Simulation summary

Crystal, Symmetry, Theory, Mean E_vac for a set of vacancies [eV]
Er2PdAl3 intermetallic, "P63/mmc, no. 194", DFT (r2SCAN), 1.69